Computed values

HNEt2 adsorbed on bare NiAl(110), coverage 1.08 per nm², intact
functional: r²SCAN+rVV10
remark: this method missed its lab check
electronic adsorption energy ΔE<sub>ads</sub>, exothermic negative: -1.22 eV

Al–Cl pair (neutral atoms, isolated), lowest electronic state found, relative to the separate atoms
functional: scalar-relativistic PBE0
remark: not checked against measurements
V(r = 0.125 Å): 11137.1 eV
V(r = 0.15 Å): 8157.4 eV
V(r = 0.2 Å): 4736.6 eV
V(r = 0.25 Å): 2976.7 eV
V(r = 0.3 Å): 2005.4 eV
V(r = 0.35 Å): 1437.0 eV

reaction Nb(N(CH3)2)2* → Nb(CH3NCH2)(N(CH3)2)* + H* on Si-terminated NbSi2(10-12)
functional: harmonic transition-state theory on optB88-vdW//rev-vdW-DF2
remark: the same calculation in rev-vdW-DF2 missed its lab check on barriers
lg(k<sub>fwd</sub>/s⁻¹) at 200 °C: 2.3
lg(k<sub>fwd</sub>/s⁻¹) at 300 °C: 4.4
lg(k<sub>fwd</sub>/s⁻¹) at 400 °C: 5.8
log10 of the reverse rate constant in s⁻¹ at 300 °C, per site at unit coverages: 3.1

surface reaction Ta(CH<sub>3</sub>C(CH<sub>2</sub>)CH<sub>3</sub>)Cl<sub>4</sub>(ads) → TaCl<sub>4</sub>(ads) + CH<sub>3</sub>C(CH<sub>2</sub>)CH<sub>3</sub>(ads) on Al-terminated Al<sub>3</sub>Ta(110)
functional: RPBE//rev-vdW-DF2
remark: this method puts whole depositions too far uphill; the program warned about an electronic state
reaction energy at infinite separation of the adsorbed species: -0.79 eV

bare (0001) face of ruthenium, reaction [C6H17N2Si]* + HfCp(NMe2)3 → NMe2* + [C6H17N2Si]Hf(C5H5)(NMe2)2* (HfCp(NMe2)3 = (cyclopentadienyl)tris(dimethylamido)hafnium) at a full inhibitor layer of bis(dimethylamino)dimethylsilane (bound by SiMe2(NMe2)2 → SiC6H17N2* + ½ H2; 1.9 per nm²), 1.57 nm² cell, gas at 10 Pa
functional: transition-state theory on r²SCAN+rVV10
remark: not checked against measurements; a structure isn't fully relaxed; from a constrained structure, not a true saddle; the final products' energy is unknown; with estimated vibrations
base-10 logarithm of the per-site net rate in s⁻¹ at 150 °C, assuming no competing reactions: -35.4
base-10 logarithm of the per-site net rate in s⁻¹ at 250 °C, assuming no competing reactions: -30.0
base-10 logarithm of the per-site net rate in s⁻¹ at 350 °C, assuming no competing reactions: -26.2

surface reaction SiClI<sub>3</sub>* → SiI<sub>3</sub>* + Cl* on the Si-terminated MnP-type RhSi(011) surface (axes b < a < c)
functional: harmonic transition-state theory on optB88-vdW//rev-vdW-DF2
remark: the same calculation in rev-vdW-DF2 missed its lab check on barriers; the path may rise further; only an estimate, as no saddle converged; a reactant or product has no intact minimum
lg(k<sub>fwd</sub>/s⁻¹) at 200 °C: 11.4
lg(k<sub>fwd</sub>/s⁻¹) at 300 °C: 11.6
lg(k<sub>fwd</sub>/s⁻¹) at 400 °C: 11.7
log10 of the reactive sticking coefficient at 300 °C: 0.0

beta-WB
functional: TASK
remark: not checked against measurements
total Fermi surface area, summed over both spins: 42.1 Å⁻²
average Fermi velocity: 8.52 ×10⁵ m/s
g(E<sub>F</sub>), electronic density of states per atom at the Fermi level: 0.357 states/(eV atom)

isolated slab with 2 metal-atom layers built from bulk ferroelectric Pca21 HfO<sub>2</sub> in the (111) orientation, polar axis c, with 4 H2O taken up on each face per 45 Å² cell
functional: r²SCAN+rVV10
remark: not checked against measurements; some molecules are loosely bound and turn easily; sensitive to the arrangement of H
vacuum level difference between the polar faces (positive minus negative): -0.39 eV
IP − IP_bare (each from the bulk valence band edge and averaged over both faces): -1.48 eV

an isolated pair of neutral S and Nb atoms, lowest electronic state found, classical scattering by the repulsive part of the potential, by centre-of-mass energy
functional: scalar-relativistic Hartree-Fock
remark: not checked against measurements
momentum-transfer cross section at 100 eV: 3.99 Å²
momentum-transfer cross section at 300 eV: 2.40 Å²
momentum-transfer cross section at 1000 eV: 1.18 Å²
momentum-transfer cross section at 3000 eV: 0.563 Å²

bare TiN(100), C atom (in C2H6N; bonded to 3 H and N; one of 2 alike) of reacted Sn(NMe2)4 (split into C6H18N3Sn (on Ti) and C2H6N (on Ti)), coverage 0.86 per nm²
functional: RPBE ΔSCF on r²SCAN+rVV10 geometries
remark: its lab check passed, but had no case like this; other products may be lower
C 1s core-electron binding energy (CEBE) from E<sub>F</sub> on a scale anchored to one measured line: 285.88 eV

N-decorated bcc W(110)/fcc Cu(111) interface (7 N atoms per nm²), listed from the bottom up, matched at 14:18 surface cells, strained by up to 1.3%, each crystal's close-packed rows turned from the last one's by 6°
functional: LAK + Landauer transport
remark: the same calculation in r2SCAN missed its lab check on sharp joins of pure metals; an idealized interface; a lower structure may exist
specific resistance: 1.83 fΩ m²
mean reflection coefficient for electrons arriving from the bottom W layer: 52.2 %
average electron reflection coefficient, incident from the top Cu: 70.1 %
Landauer conductance per unit cross-sectional area: 0.3343 ×10¹⁵ S/m²

SiH3N(C(CH3)(NCH3))(CH3) adsorbed on Ni/Si-terminated NiSi(010) (axes b < a < c)
functional: rev-vdW-DF2
remark: this method missed its lab check on binding energies
adsorption free energy in the harmonic approximation at 200 °C and 10 Pa: -0.51 eV
adsorption free energy in the harmonic approximation at 300 °C and 10 Pa: -0.17 eV
adsorption free energy in the harmonic approximation at 400 °C and 10 Pa: 0.16 eV

4H-SiC (000-1) surface with the remaining sites H-covered, reaction SiCl2(g) → SiCl2* (addition to dangling bonds; the Si atom bridges the two sites) at two neighbouring top atoms (bare C and bare C), 0.98 nm² cell
functional: HSE06-D3(BJ)//r²SCAN+rVV10
remark: not checked against measurements
energy of reaction, from isolated reactants to product: -4.46 eV

Si(100)-(2×1), with one H on each dimer atom, reaction Si-H* + SnCl4 → Si-Cl* + SnHCl3, 1.18 nm² cell
functional: optB88-vdW//r²SCAN+rVV10
remark: not checked against measurements
ΔE<sub>r</sub> for forming the adsorbed products from the non-interacting reactants: -0.61 eV
energy of the separated products relative to the separated reactants: -0.24 eV
energy required to desorb the gaseous product: 0.37 eV

P-doped silica glass (PSG, atomic P/Si = 1/8, Si<sub>32</sub>P<sub>4</sub>O<sub>74</sub> supercell), reaction P-O + H2 → P-H + H-O of one molecule with one P-O bond, at one 1.59 Å bond picked as typical, with the attacked P bonded to 4 O, and the leaving O to 2 P at an angle of 133° to the bond
functional: PBE0-D3(BJ) on r²SCAN+rVV10 geometries
remark: barely checked against measurements; the glass is a bond-switching model; probably about 0.2 eV too low, to judge by coupled cluster on molecules; the highest of 2 saddles; the H passes by way of another atom; a higher saddle may lie on the way
energy of the activated complex relative to the free gas and the bare glass: 2.35 eV
E<sub>TS</sub> − E(lowest state of the molecule beside the bond): 2.45 eV

In-Ga-Zn oxide (amorphous, 3:2:1 metal atomic ratio), O atom (bonded to 2 In and 2 Ga; 3.37 Å from the defect) at an O vacancy holding one H (charge -1; as H on metal; the missing O was bonded to 2 In and 1 Zn; nearest metals In at 2.0 Å, Zn at 2.3 Å, In at 2.5 Å, Ga at 2.8 Å and Ga at 3.4 Å)
functional: DFT (r2SCAN)
remark: such values missed their lab check; a learned potential made the glass; it may ionize in a larger cell; metals trap two of the electrons, and in HSE06 such forms are almost never as stable as charge +1
¹⁷O quadrupole coupling C_Q (eQV_zz/h): -2.98 MHz
electric field gradient asymmetry parameter: 0.59

CoSi [P2<sub>1</sub>3, No. 198], carbon interstitial, another low site, C next to 3 Co and 3 Si, 1.77 Å from the nearest ideal Si site
functional: RPBE on rescaled r²SCAN geometries
remark: not checked against measurements
energy relative to the most stable r2SCAN site (C with 2 Si and 3 Co neighbors) excluding zero-point energy: 0.03 eV

adsorbed layer of SiCl on Si-terminated Mo<sub>3</sub>Si(110), 1.35 nm² cell
functional: RPBE//rev-vdW-DF2
remark: not checked against measurements; at best metastable in rev-vdW-DF2; lies above a mixture of thinner and denser layers in rev-vdW-DF2
ΔE<sub>f</sub> per adsorbate at θ = 10.3 nm⁻² (ref. SiH<sub>4</sub>(g), HCl(g), H<sub>2</sub>(g)): -0.38 eV
ΔE<sub>f</sub> per adsorbate at θ = 11.1 nm⁻² (ref. SiH<sub>4</sub>(g), HCl(g), H<sub>2</sub>(g)): -0.20 eV

aqueous-phase Ge(OH)<sub>3</sub>-GeH<sub>3</sub>, before any attack on the bond shown by the dash
functional: B3LYP-D4/C-PCM
Ge-Ge bond distance (bond to the leaving group): 2.442 Å

sixth transition state in the aqueous cleavage of the Si-N bond of Si(NH2)2F-NHSiH3 (a cluster model of silicon nitride) by HF2⁻ with NH4⁺, 3 further explicit waters, etchant at 1 mol/L, its parts already together, associative path; at this point: Si-N breaks
functional: B3LYP-D4/C-PCM
Si(central)–N(leaving) bond length: 2.936 Å
magnitude of the imaginary wavenumber: 85 cm^-1

hydroxyl-terminated α-Al<sub>2</sub>O<sub>3</sub>(0001), 15.3 bridging OH per nm², reaction O-AlMeCl* + H2O → O-AlCl(OH)* + CH4 (co-reactant's ligand exchange; following O-H* + AlMe2Cl → O-AlMeCl* + CH4; the grafted Al is bonded to one O and two OH of the surface), 1.37 nm² cell
functional: r²SCAN+rVV10
Al-O internuclear distance across the new bond in the optimized product structure: 1.78 Å

dried amorphous SiO2, with strained, exposed Si and 1.4 free OH per nm², reaction HfCp(NMe2)3 → Hf(C5H5)(NMe2)2* + NMe2* (opening one of the surface's Si-O bonds; HfCp(NMe2)3 = (cyclopentadienyl)tris(dimethylamido)hafnium), 1.45 nm² cell
functional: optB88-vdW//r²SCAN+rVV10
remark: r2SCAN+rVV10 missed its lab check on barriers; a lower path may exist; an unconfirmed saddle; one patch of a glass that a learned potential made; the slab has a lower form
E<sub>TS</sub> − E(separated reactants): -2.36 eV

monoclinic ZrO2 [P21/c], Mg on Zr's site, charge -2, no free-carrier scattering, 1e20 defects/cm³, axes a < b < c
functional: PBEsol (partly with r²SCAN force constants) + T-matrix and Boltzmann transport
remark: the same calculation in r2SCAN missed its lab check on dopants that give free carriers; the defect's scattering is probably a little low; the host's anharmonic force constants fit less well than usual
κ<sub>ph</sub> (∥ a, 300 K): 8.94 W/m-K
lattice contribution to the thermal conductivity along [010] at 300 K: 10.6 W/m-K
lattice thermal conductivity perpendicular to the ab plane at 300 K: 8.09 W/m-K

O_i in a-Ga-Zn-O (Ga:Zn = 5:1), at a site where it rests at charge 0 as a peroxide ion, with O bonded to Ga at 1.84 Å, and O bonded to Ga at 1.87 Å, Ga at 1.93 Å
functional: HISS
remark: a learned potential made the glass; not checked against measurements, and a related check on crystals missed; a single hole may be bound too weakly; one site in one model; a lower form of another sort isn't counted
(0/−) acceptor level below the conduction band: 1.79 eV
(−/2−) double acceptor level below the conduction band: 2.46 eV
(0/−) acceptor level above the valence band: 2.55 eV
(−/2−) double acceptor level above the valence band: 1.88 eV

gas-phase oxidative addition CoCp(CO) + NH3 → CoH(NH2)Cp(CO)
functional: transition-state theory with Eckart tunneling on ωB97M-V//ωB97X-D3(BJ)
remark: this method missed its lab check on rates; needs a change of spin, so may be far slower; may be far slower at low pressure
base-10 logarithm of the bimolecular rate constant in cm³ molecule⁻¹ s⁻¹ for the singlet path at 100 °C in the high-pressure limit: -29.4
base-10 logarithm of the bimolecular rate constant in cm³ molecule⁻¹ s⁻¹ for the singlet path at 200 °C in the high-pressure limit: -26.2
base-10 logarithm of the bimolecular rate constant in cm³ molecule⁻¹ s⁻¹ for the singlet path at 300 °C in the high-pressure limit: -24.1
base-10 logarithm of the bimolecular rate constant in cm³ molecule⁻¹ s⁻¹ for the singlet path at 400 °C in the high-pressure limit: -22.6

B–F pair (neutral atoms, isolated), lowest electronic state found
functional: scalar-relativistic r²SCAN
E(next) − E(lowest) for the electron configurations found at R = 0.05 Å: 0.45 eV
E(next) − E(lowest) for the electron configurations found at R = 0.07 Å: 0.45 eV
E(next) − E(lowest) for the electron configurations found at R = 0.125 Å: 0.75 eV
E(next) − E(lowest) for the electron configurations found at R = 0.15 Å: 0.46 eV
E(next) − E(lowest) for the electron configurations found at R = 0.2 Å: 0.05 eV
E(next) − E(lowest) for the electron configurations found at R = 0.25 Å: 0.19 eV

adsorbed layer of CO on Si-terminated Mo<sub>5</sub>Si<sub>3</sub>(110), 1.01 nm² cell
functional: harmonic free energies on rev-vdW-DF2
remark: not checked against measurements; rough, and ignores reactions
equilibrium surface coverage at 200 °C under 10 Pa of CO: 4.0 per nm²
equilibrium surface coverage at 300 °C under 10 Pa of CO: 1.0 per nm²
equilibrium surface coverage at 400 °C under 10 Pa of CO: 1.0 per nm²

substitutional C on the O site plus added F near the a-SiO<sub>2</sub>/a-InGaZnO<sub>4</sub> heterointerface (interface model 2), 4.0 Å into the amorphous InGaZnO4 from interface 1
functional: HISS
remark: one site in one model; shallow levels aren't counted; includes a wider rearrangement of the stack
thermodynamically stable charge state with E<sub>F</sub> at the valence band maximum of amorphous InGaZnO<sub>4</sub>: 3 e
thermodynamically stable charge state for E<sub>F</sub> at the a-InGaZnO<sub>4</sub> CBM: 1 e

gas-phase reaction Hf(CH3O)(MeCp)2(CH3) + B(OH)(OSiH3)2 → Hf(OB(OSiH3)2)(CH3O)(MeCp)(CH3) + MeCpH, second reactant: a molecular model of boron's hydroxyl; surface modeled: silica; MeCpH: 1-methylcyclopentadiene
functional: PBE0-D3(BJ)//ωB97X-D3(BJ)
remark: not checked against measurements
H(products) − H(reactants) at 298 K: -13.6 kJ/mol

Mo<sub>5</sub>Ge<sub>3</sub>C [P6<sub>3</sub>/mcm, No. 193], r2SCAN structure
functional: LAK + Boltzmann transport with a constant mean free path
remark: not checked against measurements
Δρ<sub>⊥</sub>/ρ<sub>0</sub> (orbital, averaged over three axes, Bλ = 100 T·nm): 2.1 %
Δρ<sub>⊥</sub>/ρ<sub>0</sub> (orbital, averaged over three axes, Bλ = 1000 T·nm): 60 %
relative resistivity change from orbital motion in a longitudinal magnetic field, averaged over three axes at Bℓ = 100 T nm: 0.93 %
relative resistivity change from orbital motion in a longitudinal magnetic field, averaged over three axes at Bℓ = 1000 T nm: 18 %

La<sub>4</sub>C<sub>2</sub>Br<sub>5</sub> [Immm, No. 71], r2SCAN structure, axes a < b < c
functional: hybrid DFT (HSE06)
remark: without dispersion, so weakly bound layers or chains may lie too far apart
resistivity–mean free path product for transport along a, constant-λ approximation: 26.9 ×10⁻¹⁶ Ω m²
resistivity–mean free path product for transport along b, constant-λ approximation: 301 ×10⁻¹⁶ Ω m²
(ρ₀λ)_c, constant mean free path: 3200 ×10⁻¹⁶ Ω m²
resistivity scaling figure of merit ρλ (constant-λ approximation, from orientation-averaged σ): 73.4 ×10⁻¹⁶ Ω m²

amorphous In-Ga-Zn oxide (In:Ga:Zn = 1:3:6), O atom (bonded to 3 Zn; 3.06 Å from the defect) at interstitial H (charge -1; as H on metal; nearest metals Zn at 1.7 Å, In at 1.9 Å, Zn at 2.8 Å, Zn at 2.9 Å and Zn at 3.2 Å)
functional: LAK on r²SCAN geometries
remark: such values missed their lab check; a learned potential made the glass; usually not the lowest form at this charge
¹⁷O quadrupole coupling C_Q (eQV_zz/h): 4.28 MHz